Calculations on gaseous Ta(SiCl3)Cl4 (name: tetrachloro(trichlorosilyl)tantalum) with ωB97M-V//ωB97X-D3(BJ) yield a Cl 3p AO contribution to the ionized MO (vertical ionization) of 51 %, a Ta 5d AO contribution to the ionized MO (vertical ionization) of 19 %, a Si 3p AO contribution to the ionized MO (vertical ionization) of 15 %, a Si 3s AO contribution to the ionized MO (vertical ionization) of 9 %, an ionized-orbital character not attributable to occupied free-atom shells (vertical ionization) of 5 % and an RMS radius of the orbital vacated by vertical ionization of 2.2 Å. Calculations on gaseous ZrCl4(CO) (name: carbonyltetrachlorozirconium) with ωB97M-V//ωB97X-D3(BJ) yield a Cl 3p AO contribution to the ionized MO (vertical ionization) of 98 % and an RMS radius of the orbital vacated by vertical ionization of 2.2 Å. With ωB97M-V//ωB97X-D3(BJ), we obtain for gaseous AsOCl2 (name: dichlorooxoarsenic) (remark: spin-contaminated) a Cl 3p AO contribution to the ionized MO (vertical ionization) of 43 %, an As 4p AO contribution to the ionized MO (vertical ionization) of 23 %, an As 4s AO contribution to the ionized MO (vertical ionization) of 19 %, an O 2p AO contribution to the ionized MO (vertical ionization) of 13 % and an RMS radius of the orbital vacated by vertical ionization of 1.9 Å. Calculations on gaseous Co(SiCl3)(CO) (name: carbonyl(trichlorosilyl)cobalt) with ωB97M-V//ωB97X-D3(BJ) (remark: spin-contaminated) yield a Cl 3p AO contribution to the ionized MO (vertical ionization) of 38 %, a Si 3p AO contribution to the ionized MO (vertical ionization) of 20 %, a Co 4s AO contribution to the ionized MO (vertical ionization) of 20 %, a Si 3s AO contribution to the ionized MO (vertical ionization) of 11 %, an ionized-orbital character not attributable to occupied free-atom shells (vertical ionization) of 5 % and an RMS radius of the orbital vacated by vertical ionization of 2.0 Å. With ωB97M-V//ωB97X-D3(BJ), we obtain for gaseous SnCl4(thf) (name: tetrachloro(tetrahydrofuran)tin) a Cl 3p AO contribution to the ionized MO (vertical ionization) of 98 % and an RMS radius of the orbital vacated by vertical ionization of 1.9 Å. With ωB97M-V//ωB97X-D3(BJ), we obtain for gaseous ZrCl4(NCMe) (name: (acetonitrile)tetrachlorozirconium) a Cl 3p AO contribution to the ionized MO (vertical ionization) of 99 % and an RMS radius of the orbital vacated by vertical ionization of 2.2 Å. Calculations on gaseous AuCl(CNMe) (name: chloro(methyl isocyanide)gold) with ωB97M-V//ωB97X-D3(BJ) yield a Cl 3p AO contribution to the ionized MO (vertical ionization) of 79 %, an Au 5d AO contribution to the ionized MO (vertical ionization) of 17 % and an RMS radius of the orbital vacated by vertical ionization of 1.7 Å. Calculations on gaseous ZrCl4(thf) (name: tetrachloro(tetrahydrofuran)zirconium) with ωB97M-V//ωB97X-D3(BJ) yield a Cl 3p AO contribution to the ionized MO (vertical ionization) of 98 % and an RMS radius of the orbital vacated by vertical ionization of 2.2 Å. Calculations on gaseous SiMe2Cl2 (name: dichlorodimethylsilane) with ωB97M-V//ωB97X-D3(BJ) yield a Cl 3p AO contribution to the ionized MO (vertical ionization) of 45 %, a C 2p AO contribution to the ionized MO (vertical ionization) of 42 % and an RMS radius of the orbital vacated by vertical ionization of 2.1 Å. Calculations on gaseous [NbCl5]2 (name: niobium pentachloride dimer) with ωB97M-V//ωB97X-D3(BJ) yield a Cl 3p AO contribution to the ionized MO (vertical ionization) of 97 % and an RMS radius of the orbital vacated by vertical ionization of 2.7 Å. With ωB97M-V//ωB97X-D3(BJ), we obtain for gaseous PdCl2(PMe3) (name: dichloro(trimethylphosphine)palladium) a Cl 3p AO contribution to the ionized MO (vertical ionization) of 52 %, a Pd 4d AO contribution to the ionized MO (vertical ionization) of 48 % and an RMS radius of the orbital vacated by vertical ionization of 1.9 Å. With ωB97M-V//ωB97X-D3(BJ), we obtain for gaseous TaF4Cl (name: chlorotetrafluorotantalum) a Cl 3p AO contribution to the ionized MO (vertical ionization) of 86 %, a F 2p AO contribution to the ionized MO (vertical ionization) of 12 % and an RMS radius of the orbital vacated by vertical ionization of 1.4 Å. With ωB97M-V//ωB97X-D3(BJ), we obtain for gaseous ZnHCl (name: chlorohydridozinc) a Cl 3p AO contribution to the ionized MO (vertical ionization) of 97 % and an RMS radius of the orbital vacated by vertical ionization of 1.2 Å.